Computed values

According to GGA-PBEsol, Al substituting for Si (next to 6 Fe, 1 Ir and 6 Si) in Fe3IrSi4 [R3] (1 in 16) has an average DOS within approximately ±0.4 eV of the Fermi level of 0.767 states/eV per atom, a spin polarization near E<sub>F</sub> of 4.17 %, a total spin moment m<sub>s</sub> of the cell of 3.586 μB and a largest local magnetic moment (spin contribution) of 0.406 μB. At the GGA-PBEsol level, Ti<sub>2</sub>WMoC<sub>4</sub> [#160] shows an average DOS within approximately ±0.2 eV of the Fermi level of 0.350 states/eV per atom, a G<sub>VRH</sub> of 195.3 GPa, an isotropic Young's modulus in the Voigt–Reuss–Hill (VRH) scheme of 486.6 GPa, a C11 of 591.8 GPa, a C12 of 159.1 GPa and a C13 of 207.9 GPa. According to MACE-MPA-0 (machine-learned potential), Ca<sub>2</sub>O<sub>2</sub>Cl<sub>3</sub> [#12] (remark: doubtful: it relaxed to a cell whose proportions differ from the given one's by over 8%) has a formation energy from the elements of -2.07 eV per atom. According to PET-MAD-S 1.6 (machine-learned potential), Hg<sub>3</sub>S<sub>2</sub>Se [#36] has a bulk modulus of 51 GPa. At the GGA-PBEsol level, a neutral Mg-on-Ba antisite in BaSrMg<sub>2</sub>Si<sub>2</sub> [#99] (24-atom cell, μ<sub>i</sub> = μ<sub>i</sub>(pure element)) shows an E<sub>f</sub> of 1.60 eV. Experiment gives YCuO2 (phase not stated) an optical gap of 3.5 eV. According to HLE17, delafossite YCuO<sub>2</sub> [#166] has a calculated largest energy gap near the Fermi level of 3.376 eV and a calculated gap between the highest occupied and lowest unoccupied levels of 3.376 eV. At the HSE level, a neutral Ga-site vacancy in Sr<sub>2</sub>AgGa [#11] (cell size N<sub>atoms</sub> = 32) shows an average DOS within approximately ±0.4 eV of the Fermi level of 0.563 states/eV per atom. At the MACE-MPA-0 (machine-learned potential) level, Mg<sub>3</sub>Au<sub>2</sub>Ag<sub>2</sub> [#166] shows a C44 of 17.49 GPa, a Poisson's ratio (Voigt–Reuss–Hill average) of 0.382, an isotropic aggregate V<sub>P</sub> of 3.176 km s⁻¹, an isotropic aggregate V<sub>S</sub> of 1.388 km s⁻¹ and a Debye temperature derived from elastic moduli of 177.2 K. In the lab, InTe (I4/mcm) shows a formation enthalpy of -17.2 kcal/mol (298 K). At the HSE level, InTe [#58] (remark: doubtful: it includes the strain energy of another functional's geometry) shows a formation energy from the elements of -0.33 eV per atom. According to HSE, a Se atom occupying a S lattice site (next to 3 Bi) in Ge<sub>2</sub>Bi<sub>2</sub>S<sub>2</sub>Te<sub>3</sub> [#160] (1 out of 8) has a calculated largest energy gap near the Fermi level of 0.780 eV and a calculated gap between the highest occupied and lowest unoccupied levels of 0.780 eV. At the GGA-PBEsol level, a Co atom occupying an Ir lattice site in Hf<sub>2</sub>MnIr [#225] (1 out of 8) shows an average DOS within approximately ±0.4 eV of the Fermi level of 0.402 states/eV per atom, a spin polarization near E<sub>F</sub> of 6.69 %, a total spin moment m<sub>s</sub> of the cell of 0.487 μB and a largest local magnetic moment (spin contribution) of 0.482 μB. According to PET-OMAD-S+D3(BJ) (machine-learned potential), Ga<sub>5</sub>NP<sub>3</sub>As [#160] has a G<sub>VRH</sub> of 44.18 GPa, an isotropic Young's modulus in the Voigt–Reuss–Hill (VRH) scheme of 113.9 GPa, a C11 of 151.3 GPa, a C12 of 63.25 GPa, a C13 of 48.56 GPa and a C33 of 188.2 GPa.